strontium magnesium germanide Sr$_3$MgGe$_2$ (space group Ibam), (121) facet, terminated by Sr over Sr and SrMg, from the bulk band edges by r2SCAN -> EA 1.58 eV
copper hafnium telluride Cu$_2$HfTe$_3$ (space group C2/m), (40$\bar{1}$) facet, terminated by Te over Cu, from the bulk band edges by HSE06 -> EA 4.29 eV
orthorhombic In$_2$Mo$_3$O$_{12}$, (100) facet, terminated by O over O and MoO, from the bulk band edges by HSE06 -> EA 4.02 eV
BaLaAlTe4 (space group P21/m), (011) surface, ending in Te over Ba, Te and Te, from the bulk band edges by r²SCAN+rVV10 -> EA 3.40 eV
CuAl$_3$P$_2$Se$_2$ (space group P$\bar{4}$m2), (114) facet, terminated by CuAl$_3$P$_2$Se$_2$ over CuAl$_3$P$_2$Se$_2$, from the bulk band edges by r2SCAN -> EA 3.87 eV
AgAs$_3$O$_8$ (space group C2/m), (001) facet, terminated by a half-occupied layer of Ag over O, from the bulk band edges by r2SCAN -> EA 4.92 eV
cesium titanium chloride CsTi$_2$Cl$_7$ (space group P2$_1$/m), (100) facet, terminated by Cs over Cl, from the bulk band edges by HSE06 -> EA 3.21 eV
Ca5Si2N6 (space group C2/m), (001) surface, ending in half a plane of Ca over Si, from the bulk band edges by r2SCAN (remark: The ionisation energy lies outside the usual range, so it may be wrong) -> EA -1.37 eV
Sr$_2$Cu$_3$O$_4$Cl$_2$ (space group I4/mmm), (103) facet, terminated by Cu over O$_2$Cl, from the bulk band edges by r2SCAN -> EA 3.57 eV
barium oxide BaO$_3$ (space group Aea2), (011) facet, terminated by a half-occupied layer of O over a half-occupied layer of Ba and O, from the bulk band edges by r2SCAN -> EA 1.16 eV
Cu$_2$CdSnTe$_3$Se (space group Cm), (001) facet, terminated by a half-occupied layer of Cu over 2 Te, from the bulk band edges by HSE06 -> EA 4.22 eV
ceria (CeO$_2$) (space group Fm$\bar{3}$m), (110) facet, terminated by CeO$_2$ over CeO$_2$, from the bulk band edges by r2SCAN -> EA 3.24 eV; vs measured: CeO2 (Fm-3m): electron affinity 4 eV (from conduction band minimum versus vacuum)
Ca$_5$As$_4$P$_4$ (space group C2/m), (110) facet, terminated by P over As, from the bulk band edges by HSE06 -> EA 3.37 eV
tin oxide Sn$_2$O$_3$ (space group C2/m), (20$\bar{1}$) facet, terminated by Sn over O, from the bulk band edges by r²SCAN+rVV10 -> EA 3.77 eV
SrGa2S4 (space group Cccm), (010) surface, ending in half a plane of Sr over S, from the bulk band edges by HSE06 -> EA 1.13 eV
(01-1) F6RuSr surface (space group #2), terminated by F over F, F and SrRu, from the bulk band edges by HSE06 -> EA 5.81 eV
indium fluoride InF$_2$ (space group C2/c), (111) facet, terminated by F over F, from the bulk band edges by r2SCAN -> EA 3.95 eV
strontium calcium titanium oxide SrCaTi$_2$O$_6$ (space group Pmc2$_1$), (210) facet, terminated by O over O and O, from the bulk band edges by HSE06 -> EA 3.63 eV
B$_2$SeS$_2$ (space group I4$_1$md), (110) facet, terminated by BS over Se, from the bulk band edges by HSE06 -> EA 3.02 eV
8H-ZnS, (21$\bar{3}$0) facet, terminated by ZnS (out of Zn$_3$S$_3$) over Zn$_2$S$_2$ (out of Zn$_3$S$_3$) and Zn$_2$S$_2$, from the bulk band edges by r2SCAN -> EA 3.63 eV; vs measured: ZnS (zincblende, F-43m): electron affinity 3.9 eV
C$_2$H$_4$LiO$_5$P (space group P2$_1$/c), (001) facet, terminated by H over H (out of HO), O (out of HO), H, C, a half-occupied layer of O, P, a half-occupied layer of O, C, H (out of HO), O (out of HO), LiO and H, from the bulk band edges by r²SCAN+rVV10 -> EA 1.37 eV
FeS$_6$F$_2$ (space group P$\bar{1}$), (011) facet, terminated by S over S and F, from the bulk band edges by r²SCAN+rVV10 -> EA 3.77 eV
CdRh2O4 (space group Fd-3m), (111) surface, ending in half a plane of Rh over Cd, from the bulk band edges by r2SCAN -> EA 2.75 eV
ZnNi(CN)$_4$ (space group P4$_2$/mcm), (111) facet, terminated by a half-occupied layer of Ni over ZnCN, from the bulk band edges by r2SCAN -> EA 3.56 eV